Calculations on the (011) surface of MgSb2 [Immm] with r²SCAN+rVV10 yield a surface energy σ of 0.44 J m⁻².
With a fit to the RPA's screening (on r²SCAN's bands), we obtain for Ag2CdSiTe4 [#82] a reciprocal screening length of 1.15 Å⁻¹.